Calculated properties

According to PET-OMat-S (machine-learned potential), the tin cobalt germanide SnCo3Ge2 in P6/mmm has an arithmetic mean of the Voigt and Reuss shear moduli of 81.14 GPa, a VRH Young's modulus of 205.3 GPa, a second-order elastic constant C11 of 270.3 GPa, a second-order elastic constant C12 of 112.3 GPa, a second-order elastic constant C13 of 59.54 GPa and a second-order elastic constant C33 of 308.7 GPa.